Simulation summary

r²SCAN predicts that TiTlF₅ (space group Imma) has a mass per unit volume of 5.08 g cm⁻³ and a cohesive energy (E_coh) of 4.84 eV per atom.
r2SCAN+rVV10 gives Zn(OH)₂·H₂O (space group P2₁) an E_f of -1.19 eV per atom.
r²SCAN predicts that Na2Ir4CdGe3 (space group P4mm) has a net magnetic moment μ of 0.00 μB/atom.
r²SCAN gives HgHf₂S (space group R3̄m) a rigidity modulus of 60 GPa and a Young's modulus of 156 GPa.
r2SCAN+U, with Eu²⁺ and U = 5 eV gives Eu₈Cl₁₅F (space group P2₁/m) a r2SCAN+U bandgap with 4f electrons treated as valence of 3.37 eV.
r²SCAN predicts that Mo₃WTa₂P₂ (space group Fmm2) has an E_f of -0.47 eV per atom.
HSE predicts that NbKO₂ (space group P6₃/mmc) has an average volume per atom of 12.5 Å3/atom.
r²SCAN predicts that Nb₄GdC₅ (space group R3̄m) has a net magnetic moment μ of 0.70 μB/atom.
GGA-PBE predicts that Be₂MgCl₆ (space group Fdd2) has an average volume per atom of 29.1 Å3/atom.
r2SCAN+rVV10 gives TlAu₃Rb₂As₂ (space group R3̄m) an average volume per atom of 28.1 Å3/atom.
rev-vdW-DF2 predicts that radium chloride (space group Fm3̄m) (spin-paired calculation) has an average volume per atom of 34.8 Å3/atom.
PBE+U linear response gives MnNiK₂Cl₆ (space group P4/m) (transition: Néel) a linear-response Curie–Weiss temperature ΘCW of -155 K, a width of the magnon spectrum calculated by linear response of 79 meV and a magnon velocity from linear response of 9.3 km/s.
r²SCAN predicts that Fe₄CaBaO₈ (space group P3̄1m) has a mass per unit volume of 4.54 g cm⁻³, a formation energy ΔEcp relative to the most competing phases of -41 meV/atom and a cohesive energy (E_coh) of 5.45 eV per atom.
derived from r2SCAN and from the RPA on formation and cohesion (on PBE's orbitals) predicts that CsCl-type RuZr has a RPA correction to E_form of 0.05 eV per atom.
r²SCAN predicts that Y2AlSi2 (space group Immm) has a rigidity modulus of 63 GPa and a Young's modulus of 155 GPa.
r²SCAN predicts that AuNbTa₂ (space group Ama2) has a mass per unit volume of 15.29 g cm⁻³, a formation energy ΔEcp relative to the most competing phases of 42 meV/atom, a cohesive energy (E_coh) of 6.53 eV per atom and an electronic DOS g(EF) of 1.66 per eV per atom.